crystal  space group  system  method  remark  result
Pd4Ag5  Immm  +3% biaxial strain in the (100) plane  r²SCAN  doubtful  energy relative to the unstrained cell 18.57 meV/atom
ordered Ga0.5Al0.5Se0.875S0.125  P3m1  under biaxial strain of +4.5% in the (0001) plane  PET-MAD-S 1.6+D3(BJ) (machine-learned potential)  -  energy relative to the unstrained cell 33.56 meV/atom; mean in-plane stress, positive in tension 4.594 GPa
delafossite PtCoO2  -  ε_[0001] = -1.5%, uniaxial  PET-OMAD-S (machine-learned potential)  -  energy relative to the unstrained cell 3.994 meV/atom; uniaxial stress, positive in tension -8.419 GPa
ScZnGaO4  R3m  under biaxial strain of +2.4% in the (0001) plane  GGA-PBEsol  -  energy relative to the unstrained cell 10.67 meV/atom; mean in-plane stress, positive in tension 6.190 GPa
InGaZnO4  R3m  +1.5% biaxial strain in the (10-10) plane  r²SCAN  -  energy relative to the unstrained cell 3.882 meV/atom; mean in-plane stress, positive in tension 3.652 GPa
Ca4Sb2S  I-42d  -0.5% biaxial strain in the (001) plane  GGA-PBEsol  -  energy relative to the unstrained cell 0.507 meV/atom; mean in-plane stress, positive in tension -0.533 GPa
PtZn7  Fm-3m  under biaxial strain of +1.5% in the (110) plane  WC  doubtful: the k-mesh, or the interpolation on it, may be too coarse  energy relative to the unstrained cell 3.195 meV/atom; mean in-plane stress, positive in tension 3.002 GPa
RbIrSbO6  P312  +3.6% shear strain between [11-20] and [0001]  SevenNet-0 (machine-learned potential)  -  energy relative to the unstrained cell 0.863 meV/atom; shear stress 0.425 GPa